| crystal | symmetry | case | functional | remark | electron work function [eV] |
|---|---|---|---|---|---|
| tin sesquiselenide | P-3m1, no. 164 | two-dimensional (2D) nanosheet, 2 layers | rev-vdW-DF2 | - | 5.15 |
| intermetallic CrPd4(001) surface | I4/m, no. 87 | 3.9 Å film | r2SCAN | not the ground state | 4.80 |